Compound & Case & Theory & Remark & Core-level O 1s binding-energy shift (relative to its element's mean in the defect-free film) [eV] \\
\hline
low-density non-crystalline InGaZnO$_{4}$ (mass density 5.53 g/cm³) & O atom (neighbours Zn at 2.01 Å (which has 4 O), Zn at 2.10 Å (4 O), In at 2.13 Å (4 O), In at 2.28 Å (6 O); 2.85 Å from the defect) at an O vacancy (charge 0; the missing O was bonded to 1 In, 1 Ga and 2 Zn; nearest metals Ga at 1.6 Å, Zn at 1.8 Å, In at 2.2 Å, Zn at 2.6 Å and Ga at 3.5 Å) & r²SCAN ΔSCF & not checked against measurements; a learned potential made the glass & 0.12 \\